First-principles data

## a-In–Ga–Zn–O with cation ratio In:Ga:Zn = 2:3:1, O atom (bonded to 1 In and 2 Ga; 2.70 Å from the defect) at an O vacancy holding two H (charge +2; as one H on metal and a hydroxyl; the missing O was bonded to 1 In and 2 Ga; nearest metals Ga at 1.9 Å, In at 1.9 Å, Ga at 3.1 Å, Ga at 3.2 Å and Ga at 3.6 Å)
HSE06 on r2SCAN geometries results
remark: such values missed their lab check; a learned potential made the glass; includes a lasting rearrangement of the glass
NQCC C_Q for ¹⁷O: 5.96 MHz

## amorphous In-Zn-O with In:Zn = 2:1, O atom (bonded to 2 In and 2 Zn at 1.98 to 2.26 Å), pristine, quenched model 6
r2SCAN with semicore states results
remark: such values missed their lab check; a learned potential made the glass
NQCC C_Q for ¹⁷O: -3.45 MHz

## amorphous Ga-Zn-O with Ga:Zn = 1:2, O atom (bonded to 1 Ga and 3 Zn at 1.86 to 2.19 Å), pristine, quenched model 7
r2SCAN with semicore states results
remark: such values missed their lab check; a learned potential made the glass; the sign means little, as η is near 1
NQCC C_Q for ¹⁷O: 3.16 MHz

## a-In–Ga–Zn–O with cation ratio In:Ga:Zn = 3:1:1, O atom (bonded to 2 In and 1 Zn; 2.84 Å from the defect) at interstitial H (charge -1; as a hydroxyl; nearest metals Zn at 2.5 Å, Ga at 2.7 Å, In at 2.7 Å, Zn at 2.7 Å and In at 2.9 Å)
DFT (r2SCAN) results
remark: such values missed their lab check; a learned potential made the glass; it may ionize in a larger cell; metals trap two of the electrons, and in HSE06 such forms are almost never as stable as charge +1
NQCC C_Q for ¹⁷O: 4.52 MHz
quadrupolar asymmetry parameter ηQ: 0.51

## amorphous In-Zn-O with In:Zn = 1:5, O atom (bonded to 4 Zn; 3.12 Å from the defect) at an O vacancy (charge +2; the missing O was bonded to 4 Zn; nearest metals Zn at 2.2 Å, Zn at 2.2 Å, Zn at 2.3 Å, Zn at 2.6 Å and In at 2.9 Å)
HSE06 on r2SCAN geometries results
remark: such values missed their lab check; a learned potential made the glass
NQCC C_Q for ¹⁷O: 1.88 MHz

## amorphous Ga-Zn-O with Ga:Zn = 5:1, O atom (bonded to 2 Ga and 1 Zn at 1.83 to 1.95 Å), pristine, quenched model 7
LAK on r2SCAN geometries results
remark: such values missed their lab check; a learned potential made the glass
NQCC C_Q for ¹⁷O: 4.85 MHz

## amorphous In-Ga-O with In:Ga = 1:2, O atom (neighbours Ga at 1.85 Å (which has 4 O), Ga at 1.87 Å (4 O), In at 2.21 Å (5 O); 3.74 Å from the defect) at an O vacancy holding one H (charge +1; as H on metal; the missing O was bonded to 1 In and 2 Ga; nearest metals Ga at 1.8 Å, Ga at 1.9 Å, In at 2.1 Å, Ga at 3.0 Å and Ga at 3.3 Å)
HSE06 on r2SCAN geometries results
remark: such values missed their lab check; a learned potential made the glass
NQCC C_Q for ¹⁷O: 5.02 MHz
quadrupolar asymmetry parameter ηQ: 0.51

## amorphous In-Zn-O with In:Zn = 5:1, O atom (bonded to 3 In; 3.51 Å from the defect) at interstitial H (charge +1; as a hydroxyl; nearest metals Zn at 2.3 Å, Zn at 2.3 Å, In at 2.5 Å, In at 2.6 Å and In at 2.7 Å)
HSE06 on r2SCAN geometries results
remark: such values missed their lab check; a learned potential made the glass; the sign means little, as η is near 1
NQCC C_Q for ¹⁷O: 4.65 MHz

## amorphous In-Ga-Zn oxide (In:Ga:Zn = 1:4:1), O atom (bonded to 3 Ga; 3.16 Å from the defect) at interstitial H (charge -1; as a hydroxyl; nearest metals Ga at 2.3 Å, Ga at 2.5 Å, Ga at 2.5 Å, Ga at 2.6 Å and Ga at 2.7 Å)
LAK on r2SCAN geometries results
remark: such values missed their lab check; a learned potential made the glass; it may ionize in a larger cell; metals trap two of the electrons, and in HSE06 such forms are almost never as stable as charge +1
NQCC C_Q for ¹⁷O: 4.39 MHz

## a-In–Ga–Zn–O with cation ratio In:Ga:Zn = 3:1:2, O atom (bonded to 1 In, 1 Ga and 2 Zn; 2.65 Å from the defect) at an O vacancy (charge +2; the missing O was bonded to 3 In; nearest metals In at 2.5 Å, In at 2.6 Å, In at 3.0 Å, Zn at 3.2 Å and Zn at 3.4 Å)
HSE06 on r2SCAN geometries results
remark: such values missed their lab check; a learned potential made the glass; the sign means little, as η is near 1
NQCC C_Q for ¹⁷O: -4.01 MHz

## amorphous In-Zn-O with In:Zn = 1:3, O atom (bonded to 2 In and 2 Zn at 1.93 to 2.44 Å), pristine, quenched model 6
LAK on r2SCAN geometries results
remark: such values missed their lab check; a learned potential made the glass
NQCC C_Q for ¹⁷O: 3.32 MHz

## non-crystalline InGaZnO4, O atom (bonded to 1 In, 1 Ga and 2 Zn; 3.12 Å from the defect) at an O vacancy (charge +2; the missing O was bonded to 1 In and 2 Zn; nearest metals Zn at 2.0 Å, In at 2.2 Å, Zn at 2.4 Å, Ga at 2.7 Å and Ga at 2.7 Å)
HSE06 on r2SCAN geometries results
remark: such values missed their lab check; a learned potential made the glass
NQCC C_Q for ¹⁷O: -2.49 MHz

## non-crystalline Ga2O3, O atom (bonded to 3 Ga; 3.11 Å from the defect) at interstitial H (charge -1; as H on metal; nearest metals Ga at 1.5 Å, Ga at 2.4 Å, Ga at 3.1 Å, Ga at 3.2 Å and Ga at 3.3 Å)
DFT (r2SCAN) results
remark: such values missed their lab check; a learned potential made the glass; usually not the lowest form at this charge
NQCC C_Q for ¹⁷O: 5.24 MHz
quadrupolar asymmetry parameter ηQ: 0.28

## amorphous In-Ga-Zn oxide (In:Ga:Zn = 5:1:6), O atom (bonded to 2 In and 2 Zn at 2.06 to 2.17 Å), defect-free, quenched sample 6
LAK on r2SCAN geometries results
remark: such values missed their lab check; a learned potential made the glass
NQCC C_Q for ¹⁷O: -1.82 MHz

## amorphous In-Ga-O with In:Ga = 3:1, O atom (bonded to 4 In; 2.74 Å from the defect) at interstitial H (charge -1; as H on metal; nearest metals In at 1.8 Å, In at 2.1 Å, In at 2.8 Å, In at 2.9 Å and In at 3.5 Å)
DFT (r2SCAN) results
remark: such values missed their lab check; a learned potential made the glass; usually not the lowest form at this charge
NQCC C_Q for ¹⁷O: 3.21 MHz
quadrupolar asymmetry parameter ηQ: 0.54

## amorphous In-Ga-O with In:Ga = 1:5, O atom (bonded to 1 In and 2 Ga; 2.91 Å from the defect) at an O vacancy (charge +2; the missing O was bonded to 1 In and 2 Ga; nearest metals Ga at 2.1 Å, In at 2.3 Å, Ga at 3.1 Å, Ga at 3.5 Å and In at 3.6 Å)
HSE06 on r2SCAN geometries results
remark: such values missed their lab check; a learned potential made the glass
NQCC C_Q for ¹⁷O: 4.62 MHz